Calculated properties

YHfNO2 (space group #24) | PBEsol (remark: doubtful: two programs disagree under PBEsol) | formation energy: -2.87 eV atom⁻¹
BeMg2CdTe4 (space group P-42m) | SCAN (remark: doubtful: it includes the strain energy of another functional's geometry) | formation energy: -0.69 eV atom⁻¹
InSb2 (space group P-3m1) | OFR2 | formation energy: 0.00 eV atom⁻¹
hexagonal vanadium disilicide | r2SCAN+rVV10 | formation energy: -0.49 eV atom⁻¹ [observed: formation enthalpy -125.6 kJ/mol (hexagonal)]
Nb11Ni (space group #71) | HSE06 | formation energy: 0.01 eV atom⁻¹
YAg4Ga (space group #216) | r2SCAN | formation energy: -0.16 eV atom⁻¹
CaGa2S2Te2 (space group #5) | LDA | formation energy: -0.92 eV atom⁻¹
Ta4Nb2Mo3W3 (space group I4/mmm) | PET-OMat-S (machine-learned potential) | formation energy: -0.11 eV atom⁻¹
YPtNi (space group #74) | r2SCAN | formation energy: -0.87 eV atom⁻¹
Zr2InN (space group #160) | HSE06 | formation energy: -1.18 eV atom⁻¹
KAgH2 (space group #12) | PET-OMAD-S (machine-learned potential) | formation energy: -0.09 eV atom⁻¹
Ta3Co2Rh3 (space group #65) | r2SCAN+rVV10 | formation energy: -0.30 eV atom⁻¹